Calculated properties

atomic I adlayer on the Al/Cu-terminated θ-CuAl2(101) surface, supercell area of 1.41 nm² | r2SCAN+rVV10//rev-vdW-DF2 (remark: not checked against measurements; the surface itself rearranges) | average formation energy per adsorbate at a coverage of 5.7 nm⁻², relative to gas-phase I2: -1.81 eV | average formation energy per adsorbate at a coverage of 7.1 nm⁻², relative to gas-phase I2: -1.59 eV
atomic Cl adsorbed on the Al/Cu-terminated (001) surface of η2-CuAl (axis setting b < c < a), supercell area of 1.23 nm² | r2SCAN+rVV10//rev-vdW-DF2 (remark: not checked against measurements) | average formation energy per adsorbate at a coverage of 0.8 nm⁻², relative to gas-phase Cl2: -2.80 eV | average formation energy per adsorbate at a coverage of 4.1 nm⁻², relative to gas-phase Cl2: -2.64 eV | average formation energy per adsorbate at a coverage of 5.7 nm⁻², relative to gas-phase Cl2: -2.51 eV
an adlayer of Cp on Rh(100), 1.82 nm² cell | optB88-vdW//rev-vdW-DF2 (remark: not checked against measurements) | mean formation energy per adsorbate at 0.6 per nm², against CH4(g) and H2(g): 3.21 eV | mean formation energy per adsorbate at 1.1 per nm², against CH4(g) and H2(g): 3.24 eV | mean formation energy per adsorbate at 1.7 per nm², against CH4(g) and H2(g): 3.27 eV | mean formation energy per adsorbate at 2.2 per nm², against CH4(g) and H2(g): 3.31 eV | mean formation energy per adsorbate at 2.8 per nm², against CH4(g) and H2(g): 3.37 eV | mean formation energy per adsorbate at 3.3 per nm², against CH4(g) and H2(g): 3.88 eV